First-principles data

| formula | space group | theory | result |
|---|---|---|---|
| CaRh2Al10 | Cmcm | r²SCAN | enthalpy of formation -0.57 eV atom⁻¹ |
| tetragonal iron trigallide | P4_2/mnm | r²SCAN | n(Fe 3d) per atom summed over filled states 7.1; occupied Fe 3d band center relative to the valence band maximum -1.31 eV; n(Ga 4s) per atom summed over filled states 1.1; occupied Ga 4s band center relative to the valence band maximum -5.88 eV; n(Ga 4p) per atom summed over filled states 2.0; occupied Ga 4p band center relative to the valence band maximum -3.60 eV |
| orthorhombic Sb3Te | Pmm2 | r²SCAN+rVV10 | orbital-resolved DOS at E_F for Sb 5s (eV⁻¹ per Sb atom) 0.046; orbital-resolved DOS at E_F for Sb 5p (eV⁻¹ per Sb atom) 0.50; orbital-resolved DOS at E_F for Te 5s (eV⁻¹ per Te atom) 0.064; orbital-resolved DOS at E_F for Te 5p (eV⁻¹ per Te atom) 0.27 |
| monoclinic F3HNa2O5STe | P2_1/c | r²SCAN shifted to the HSE06 gap | E_onset (direct absorption, α = 1/μm) 5.70 eV; calculated absorption onset energy minus bandgap 0.13 eV; E_onset (direct absorption, α = 10/μm) 6.03 eV; α_direct at λ = 589 nm 0.00 per μm; ideal solar cell efficiency η (thickness L = 0.5 μm, direct absorption) 0.0 % |
| La2NiCu3Si4 | P-4m2 | r²SCAN | CIELAB lightness L* 73; a* (CIELAB colour) 2; b* value 1; CIELAB chroma C* 2 |
| NbPdBi | I4/mmm | r²SCAN | density of states at the Fermi energy including spin-orbit interaction 0.80 per eV per atom |
| rhombohedral K3STaTe3 | R3m | r²SCAN+rVV10 | effective mass of electrons 1.20 m_0 |
| orthorhombic Gd3NbO7 | C222_1 | r²SCAN shifted to the HSE06 gap | refractive index along the a axis at 589 nm 2.15; refractive index along the b axis at 589 nm 2.15; n_c(589 nm) 2.09 |
| cubic CrF6Fr2Tl | Fm-3m | r²SCAN+U | local magnetic moment on Cr 2.42 μB |
| rhombohedral Ca6Mg7 | R-3m | r²SCAN | incompressibility 28 GPa |
| tetragonal LaScSi | I4/mmm | r²SCAN | reflectivity at 450 nm 44 %; reflectivity at 550 nm 49 %; reflectivity at 633 nm 48 %; reflectivity at 650 nm 49 % |
| orthorhombic B2LuOs | Pnma | r²SCAN | CIELAB lightness L* 75; a* (CIELAB colour) 2; b* value 2; CIELAB chroma C* 3 |